Task: estimate the DD-PBE0 on HSE06 geometries result for a N-for-O substitution complexed with a F-for-O substitution in monoclinic HfO₂ (P2₁/c, monoclinic) (S = 1/2 center of charge +1 and roughly C1 symmetry, on one O site coordinated by 3 Hf at 2.08 Å on average and another by 3 Hf at 2.08 Å on average) (remark: this charge is never the stable one).
Answer: total net spin on fluorine atoms 0.01 electrons, total net spin on hafnium atoms 0.00 electrons, total net spin on nitrogen atoms 0.84 electrons and total net spin on oxygen atoms 0.15 electrons

Task: estimate the DD-PBE0 on HSE06 geometries result for F on O's site next to P on Si's site in α-quartz SiO2 (P3221) (charge -1, spin 1/2, about C1 symmetry) (remark: this charge is never the stable one).
Answer: total net spin on fluorine atoms 0.04 electrons, total net spin on oxygen atoms 0.28 electrons, total net spin on phosphorus atoms 0.41 electrons and total net spin on silicon atoms 0.27 electrons

Q: What does DD-PBE0 on HSE06 geometries give for F on N's site next to a vacancy of Ga in wurtzite GaN (P63mc) (charge 0, spin 1/2, about C1 symmetry)?
A: The total net spin on fluorine atoms is 0.00 electrons, the total net spin on gallium atoms is -0.01 electrons and the total net spin on nitrogen atoms is 1.01 electrons.

Q: What does PBEsol on HSE06 geometries give for interstitial F complexed with interstitial F in bixbyite In₂O₃ (Ia3̄, cubic) (q = -1, S = 1/2, approximately C1 symmetry)?
A: The total net spin on fluorine atoms is 0.08 electrons, the total net spin on indium atoms is -0.01 electrons and the total net spin on oxygen atoms is 0.93 electrons.

Task: estimate the PBEsol on HSE06 geometries result for interstitial F complexed with interstitial F in InGaZnO₄ (P2/m, monoclinic) (Ga and Zn arranged in rows, -1 charge state, total spin 1/2, symmetry close to Cs) (remark: this charge is never the stable one).
Answer: total net spin on fluorine atoms 0.01 electrons, total net spin on gallium atoms -0.01 electrons, total net spin on indium atoms 0.00 electrons, total net spin on oxygen atoms 0.95 electrons and total net spin on zinc atoms 0.05 electrons

Q: What does HSE06 hybrid DFT give for interstitial O complexed with interstitial F in diamond cubic Si (Fd3̄m, cubic) (spin-1/2 center with charge 0, near-Cs symmetry) (remark: this charge is never the stable one)?
A: The total net spin on fluorine atoms is 0.03 electrons, the total net spin on oxygen atoms is 0.01 electrons and the total net spin on silicon atoms is 0.96 electrons.